Simulation summary

| Compound | Case | Method | Remark | Quadrupole coupling C_Q of ¹⁷O [MHz] |
|---|---|---|---|---|
| amorphous In-Ga-Zn oxide (In:Ga:Zn = 3:1:1) | O atom (bonded to 2 In, 1 Ga and 1 Zn; 3.47 Å from the defect) at an O vacancy holding two H (charge +2; as one H on metal and a hydroxyl; the missing O was bonded to 4 In; nearest metals In at 2.1 Å, In at 2.5 Å, In at 2.6 Å, In at 3.1 Å and In at 3.7 Å) | HSE06 on r2SCAN geometries | such values missed their lab check; a learned potential made the glass | 2.57 |
| amorphous InGaZnO_x (In/Ga/Zn molar ratio 2/1/3) | O atom (bonded to 1 In and 2 Ga; to 2 In and 2 Ga without the defect; 2.50 Å from the defect) at an O vacancy holding one H (charge -1; as H on metal; the missing O was bonded to 1 In and 3 Zn; nearest metals In at 1.6 Å, Zn at 2.0 Å, Zn at 2.0 Å, Zn at 2.2 Å and Zn at 3.1 Å) | HSE06 on r2SCAN geometries | such values missed their lab check; a learned potential made the glass; it may ionize in a larger cell; metals trap two of the electrons, and in HSE06 such forms are almost never as stable as charge +1; the sign means little, as η is near 1 | -4.36 |